Cd2HgBe2Te5 [R3m] by r2SCAN => ΔE$_f$ -0.4 eV atom⁻¹
NiWF$_6$ [R$\bar{3}$] by PET-OMat-S (machine-learned potential) => incompressibility 24 GPa
ZrPtCoAl [F-43m] by HSE06 (remark: not the ground state) => density of states N(E) averaged over approximately E$_F$ ± 0.2 eV 0.104 states/eV per atom, spin polarisation near the Fermi level 88.94 %, Voigt–Reuss–Hill shear modulus 75.88 GPa, polycrystalline Young's modulus (Hill) 198.0 GPa, c$_{11}$ 235.9 GPa, c$_{12}$ 135.6 GPa
Mg$_2$TeS [Cm] by r2SCAN+D3(BJ) => frequency of the highest optical mode at Γ in the computed cell 350.9 cm^-1, energy relative to the composition-weighted average of MgTe and MgS in their R$\bar{3}$m forms 59.76 meV atom⁻¹